Simulation summary

compound; space group; method; remark; mixing energy relative to AlN and ScN in the P42/mnm structure [meV atom⁻¹]
ordered Sc0.25Al0.75N; Amm2; HSE; doubtful: the cell and its end members may not have kept one structure; 73.42